Simulation summary

O diffusion in bulk W was studied in r2SCAN (remark: this method missed its lab check), where its Ea (diffusion, incl. any defect formation) equals 0.17 eV.
oxygen-vacancy–sulfur complex near the interface of an amorphous SiO2 film on amorphous InGaZnO4 (1.3 Å into the amorphous InGaZnO4 from interface 1) was studied in TASK (remark: one site in one model; a metastable level in HSE06; the glass itself may hold the carrier; the passivant doesn't stay bonded at the defect; includes a wider rearrangement of the stack; an unsure charge correction; its depth differs with its charge; the same calculation in HSE06 missed its lab check), where its (+6/+5) charge transition level above the VBM of amorphous InGaZnO4 equals 2.06 eV.
PtCl2(CO)2 adsorbed on Si-terminated PtSi(011) (axes b < a < c) precovered with 5.7 Cl per nm² (1.58 nm² cell) was studied in RPBE//rev-vdW-DF2 (remark: the same calculation in rev-vdW-DF2 missed its lab check on clean surfaces; a pose with a barely broken bond is lower; an adsorbed state may be short-lived; it may split as it lands; the clean surface was searched harder than the layer; it binds differently on the clean surface), where its change in adsorption energy relative to the clean surface (positive = weaker binding) equals 0.35 eV.
A Cl–F defect pair (Cl_C–F_i) in 4H-SiC (4H polytype, charge +1, spin 1/2, on the hexagonal site of C, about C1 symmetry, nucleus: C with 4 Si at 1.86 to 1.90 Å, 4.38 Å from the atom with the most spin) was studied in r2SCAN on HSE06 geometries, where its Voronoi spin population of the atom equals 0.013 electrons.
An O atom (in O2; bonded to O, and to Si of the surface) of reacted O3 (split into H2NO (with NH2 from the slab, with no bond to the surface) and O2 (on Si)) on α-cristobalite SiO2(101) with 4.9 NH2 per nm² (coverage 0.61 per nm²) was studied in r2SCAN ΔSCF on r2SCAN+rVV10 geometries (remark: not checked against measurements; one of several forms of this termination; the surface is metastable, as it has a lower form; other products may be lower), where its O 1s core-electron binding energy shift (ΔCEBE) relative to O bound to O in an isolated O3 molecule equals -4.60 eV, its oxygen 1s binding energy shift excluding final-state relaxation (measured from O bonded to one neighbouring O in O3 vapour) equals -2.75 eV and its final-state contribution ΔE_final to the O 1s BE shift from O bonded to a neighboring O in gaseous O3 equals -1.85 eV.
Within rev-vdW-DF2, the band of the antisymmetric Si-C stretch of CH3 bonded to Si (mixed with the Al-O stretch of OH bonded to two Al; rock of CH3 bonded to Si; 2 modes per cell) at the reacting site before the step O-SiMe3* + AlMe3 → O-AlMe2* + SiMe4 (earlier: SiMe3(NMe2) binds at O-H and loses NMe2 as HNMe2) on hydroxylated α-Al2O3(0001), with 15.3 bridging OH per nm² (1.4 nm² cell) is found to have an average interatomic distance in the bonds that stretch of 1.893 Å.
the reaction Hf(HCl)(NH)Cl3* → Hf(NH)Cl3* + HCl* on Hf/N-terminated HfN(100) was studied in r2SCAN+rVV10//rev-vdW-DF2 (remark: the same calculation in rev-vdW-DF2 missed its lab check; freeing the products takes more than this barrier; only an estimate, as no saddle converged; a reactant or product has no intact minimum), where its barrier height from the adsorbed reactant to the transition state equals 0.32 eV.
Within rev-vdW-DF2, the reaction HI* → H* + I* on Ni-terminated δ-Ni2Si(100) (axes b < a < c) precovered with 6.7 I per nm² (1.05 nm² cell) (remark: this method missed its lab check on clean surfaces' barriers; the barrier may be too high, as the path starts above the reactants' lowest state; any barrier to entering the layer is left out; the saddle is mainly another motion than the bond's breaking) is found to have a TS energy vs. gas-phase reactant of -0.31 eV.
Within harmonic transition-state theory on r2SCAN+rVV10//rev-vdW-DF2, the cleavage of adsorbed RhO(chd) into surface-bound RhO and chd fragments on Rh(211) (chd: 1,3-cyclohexadiene) (remark: the same calculation in rev-vdW-DF2 missed its lab check on barriers; an adsorbate's ring lies on the surface, and has nearly left its metal; the barrier may be too low, as DFT didn't follow the whole path; the slab's lower magnetic state isn't used) is found to have a decadic logarithm of the forward rate coefficient in s⁻¹ at 200 °C of 11.1, a decadic logarithm of the forward rate coefficient in s⁻¹ at 300 °C of 11.4 and a decadic logarithm of the forward rate coefficient in s⁻¹ at 400 °C of 11.5.
a Ga-site vacancy close to the interface of SiO2 on the polar GaN faces (3.9 Å into the GaN from interface 2, the N face, (000-1), of GaN against SiO2, at a site bonded to 4 N) was studied in TASK (remark: one site in one model; not converged with the cell's size; an unsure charge correction; the same calculation in HSE06 missed its lab check), where its thermodynamic charge transition level ε(-2/-3) referenced to the GaN valence band maximum equals 1.39 eV.
Within HSE06 on r2SCAN geometries, interstitial Be at the core of the 30° Shockley partial dislocation with P core atoms in InP (F-43m, no. 216) (Burgers vector 1/6⟨112⟩, line along ⟨110⟩, glide plane (111), core structure: glide set, with its core atoms paired along the line, one defect per 16.7 Å of line) (remark: not checked against measurements) is found to have an equilibrium charge state q at the dislocation core for EF = E_VBM + Eg/2 of 0.00 e and a most stable charge state in the bulk with the Fermi level at mid-gap of 2 e.
Within optB88-vdW on rev-vdW-DF2 geometries, an ordered monolayer of the thiol C8H18S (R-SH → RS* + H*, R = octyl, H* on a surface anion) on bare RuO2(110) (2.55 molecules per nm², 1 per cell) (remark: this kind of calculation missed its lab check; r2SCAN+rVV10's magnetism here may be an artefact; such changes were mostly too negative; noisy by about 0.05 eV; without spin, though the layer may be magnetic) is found to have a work function shift relative to the uncoated surface of -0.82 eV.
Within r2SCAN+rVV10, a fluorine adatom on ruthenium (10-10) (remark: not checked against measurements; the slab's magnetism may be an artefact) is found to have an atomic adsorption energy with respect to the isolated atom (negative means binding) of -4.417 eV.
Within RPBE//rev-vdW-DF2, the reaction HCOOH* → HCO* + OH* on Ir(211) precovered with 1.6 acac per nm² (1.82 nm² cell, acac: acetylacetonate) (remark: not checked against measurements; the layer rearranges into a lower form than its reference; the layer has a lower arrangement that the search missed; the search may have missed a lower arrangement of the layer) is found to have a reaction energy at infinite separation of the adsorbed species of -0.82 eV.
A surface Ge atom (bonded to 2 Si and Ge, and to Hf of the adsorbate; 0.2 Å below the adsorbate-free surface's top heavy atom; one of 2 alike) beside intact adsorbed HfCl4 on (100)-oriented Si0.5Ge0.5 with a bare surface (tilted dimers, p(2×2) superstructure) (coverage 0.82 per nm²) was studied in PBEsol ΔSCF on r2SCAN+rVV10 geometries (remark: its lab check passed, but had no case like this; one random arrangement of the alloy; a 3p hole stands in for the 3d one), where its Ge 3d5/2 binding energy (referenced to the vacuum level of the adsorbate-free surface, calibrated to one measured line) equals 33.50 eV and its Ge 3d5/2 relative binding energy (substrate line set to zero) equals -0.42 eV.
A neutral Bi atom on As's site in adsorbate-free InAs(110) (1.57 nm² cell) was studied in rev-vdW-DF2//r2SCAN+rVV10 (remark: r2SCAN+rVV10 missed its lab check), where its E_seg(6→surface), negative = favourable equals -0.67 eV, its ΔE_seg(L6→L2), negative for favourable segregation equals -0.11 eV, its E(layer 3) − E(layer 6) equals -0.12 eV and its E_seg, 6th → 4th layer (negative if favorable) equals -0.02 eV.
Within HSE06 on r2SCAN geometries, an O atom (bonded to 3 In; to 4 In without the defect; 2.77 Å from the defect) at an O vacancy (charge +2; the missing O was bonded to 4 In; nearest metals In at 2.4 Å, In at 2.4 Å, In at 2.6 Å, In at 2.7 Å and In at 3.6 Å) in In-Zn-O in the amorphous phase (In:Zn at. ratio 5:1) (remark: such values missed their lab check; a learned potential made the glass) is found to have a ¹⁷O C_Q of -3.24 MHz.
An ordered monolayer of the carboxylic acid C7HF5O2 (R-COOH → RCOO* + H*, R = pentafluorophenyl, H* on a surface anion) on bare (10-10) surface of AlN (4.32 molecules per nm², 2 per cell) was studied in r2SCAN+rVV10 on rev-vdW-DF2 geometries (remark: not checked against measurements), where its SAM formation energy per molecule vs the unfunctionalized surface and gas-phase precursor (negative if exothermic) equals -4.77 eV.
An O atom (neighbours Zn at 1.90 Å (which has 3 O), In at 2.11 Å (5 O), In at 2.14 Å (6 O), In at 2.46 Å (6 O); 2.28 Å from the defect) at an O vacancy (charge +2; the missing O was bonded to 2 In and 1 Zn; nearest metals In at 2.3 Å, Zn at 2.4 Å, In at 2.6 Å, Zn at 2.9 Å and In at 3.1 Å) in non-crystalline In–Ga–Zn oxide with [In]:[Ga]:[Zn] = 4:1:1 (1 eV broadening, energy scale calibrated to ZnO's measured peak) was studied in r2SCAN with half a core hole (remark: not checked against measurements; a learned potential made the glass), where its peak absorption cross section at the oxygen K edge (1st peak out of 2) equals 0.95 Mb and its O K-edge absorption cross section at the 2nd of 2 peaks equals 1.09 Mb.
A C atom (in C2H6AlO; bonded to 2 H, C and Al) of the adsorbed product of the step O-AlEt2* + H2O → O-AlEt(OH)* + C2H6 (earlier: AlEt3 monomer binds at O-H and loses Et as C2H6) on am-InGaZnO4 with a surface OH concentration of 6.9 per nm² (coverage 0.86 per nm²) was studied in PBEsol ΔSCF on r2SCAN+rVV10 geometries (remark: not checked against measurements; one small patch, and a learned potential made the glass; the surface is metastable, as it has a lower form; the product may have lower forms), where its C 1s CLS (ref. C bonded to 2 H, C and Al in AlEt3 gas) equals -1.52 eV.
Within optB88-vdW//rev-vdW-DF2, SiH3SiHSiH3 adsorbed on Si-terminated MnP-type RhSi(011) (axes b < a < c) precovered with 4.4 CH2CHCH2 per nm² (1.58 nm² cell) (remark: the same calculation in rev-vdW-DF2 missed its lab check on clean surfaces; the layer rearranges into a higher form than its reference, and a lower one may exist; a pose with a barely broken bond is lower; an adsorbed state may be short-lived) is found to have an E_f (vs. SiH4(g), H2(g)) of 0.21 eV.
the gas-phase abstraction reaction of SiH(CH3)3 with CH3 to give Si(CH3)3 and CH4 was studied in ωB97X-D3(BJ), where its new C–H bond length in the second product equals 1.10 Å, its Mayer bond order (MBO) of the newly formed C–H bond in the second product equals 1.00 and its C Hirshfeld charge (product 2) equals -0.17 e.
Within HSE06 on r2SCAN geometries, an O atom (bonded to 2 In and 1 Ga; 2.82 Å from the defect) at interstitial H (charge -1; as H on metal; nearest metals In at 1.8 Å, In at 1.9 Å, Zn at 2.8 Å, Ga at 2.9 Å and Zn at 3.2 Å) in non-crystalline In–Ga–Zn oxide with [In]:[Ga]:[Zn] = 5:1:3 (remark: such values missed their lab check; a learned potential made the glass; usually not the lowest form at this charge) is found to have a ¹⁷O C_Q of 5.53 MHz.
Within HSE06 on r2SCAN geometries, ZnSe (F-43m, no. 216) (in shear on (111) along [11-2], other stresses relaxed) (remark: the same calculation in r2SCAN missed its lab check; another distortion may set in much earlier) is found to have a theoretical strength in shear τth (estimated at the strain of the r²SCAN stress peak) of 5.18 GPa.
Si/Ti-terminated C54-TiSi2(131) with one Si atom 2.8 Å below the surface replaced by Sn (axes a < b < c) was studied in rev-vdW-DF2, where its vertical offset of Sn above the highest atoms of the clean substrate equals -2.78 Å, its distance of Sn from the ideal lattice position equals 0.04 Å, its Sn–Si nearest-neighbour distance equals 2.64 Å, its Sn–Ti nearest-neighbour distance equals 2.66 Å, its net Bader charge of Sn equals -0.27 e and its maximum displacement of the host atoms equals 0.27 Å.
Within B3LYP-D4/C-PCM, Hf–N bond scission by HF(aq) in the HfF3-NHHf(OH)3 cluster model of an oxidized Hf nitride surface (3 further explicit waters, etchant at 1 mol/L, a path on which the metal first binds the new group) (remark: this method missed its lab check; the metal has fewer neighbors than in many solids, so may react far more easily than its film; the metal may hold too few waters; ωB97M-V's barriers on metals are below measured ones; forms with a further bridge, which can be much lower, were left out) is found to have a Gibbs free energy increase at 25 °C between the two points that define the ωB97M-V barrier of 60.8 kJ/mol.
Within optB88-vdW//rev-vdW-DF2, Co(CH3CH(CH3)NC(CH3)NC(CH3)CH3)* → Co* + CH3CH(CH3)NC(CH3)NC(CH3)CH3* on Co/Si-terminated CoSi(100) (remark: this method puts whole depositions too far uphill) is found to have a reaction energy at infinite separation of the adsorbed species of 0.48 eV.
Within rev-vdW-DF2, the band of the Si-N stretch of NH2 bonded to Si (3 modes per cell) at the reacting site before the step N-H* + Si(nPr)Cl3 → N-Si(nPr)Cl2* + HCl on β-Si3N4(0001) with 6.0 NH2 and 6.0 NH per nm² (1.5 nm² cell) (remark: not checked against measurements) is found to have a surface-normal component of the infrared intensity per cell of 57 km/mol.
initially clean Si(111)-(2×2) adatom–rest-atom surface after adsorption of 2.6 Cl atoms per nm² (1.53 nm² cell) was studied in r2SCAN+rVV10 (remark: a rebuilt layer, which a real surface needn't reach), where its mean net atomic charge (Bader) of added Cl with 1 Si neighbors equals -0.77 e and its mean Cl-Si bond length for added chlorine bonded to 1 Si equals 2.076 Å.
the gas-phase dissociative electron attachment e⁻ + Zr(vinyl)(NMe2)3 → Zr(vinyl)(NMe2)2⁻ + NMe2 was studied in PBE0-D3(BJ)//ωB97X-D3(BJ) (remark: not checked against measurements), where its thermochemical onset at 0 K equals 3.55 eV.
Within HSE06, an N vacancy with added 2 H near the interface of Si3N4 on the polar faces of Al0.25Ga0.75N (1.2 Å into the amorphous Si3N4 from interface 1, the metal face, (0001), of Al0.25Ga0.75N against Si3N4) (remark: one site in one model; the defect moves or rebonds away from this site; not checked against measurements) is found to have an energy required to remove 2 H as free atoms, with the charge staying at +3 of 6.33 eV and an energy released on binding 2 free H atoms, EF = E_VBM of Al0.25Ga0.75N of 6.33 eV.
the reaction SiH2Br2* → SiH2Br* + Br* on Si-terminated ZrSi2(021) (axes c < a < b) was studied in RPBE//rev-vdW-DF2 (remark: not checked against measurements), where its reaction energy at infinite separation of the adsorbed species equals -1.42 eV.